KRuP₂O₈ (P1̄) / r2SCAN / nearest neighbours (P–O): 1.48 Å / nearest neighbours (Ru–O): 1.91 Å / nearest neighbours (K–O): 2.80 Å
InZn₄Se₅ (R3m) / r2SCAN+rVV10 / nearest neighbours (Zn–Se): 2.45 Å / nearest neighbours (In–Se): 2.72 Å
Ni₆Sc₂Si (P3̄m1) / r2SCAN / nearest neighbours (Ni–Si): 2.27 Å / nearest neighbours (Sc–Ni): 2.65 Å
Ga₂IrTi₅ (I4/mmm) / r2SCAN / nearest neighbours (Ti–Ir): 2.70 Å / nearest neighbours (Ti–Ti): 2.70 Å / nearest neighbours (Ti–Ga): 2.72 Å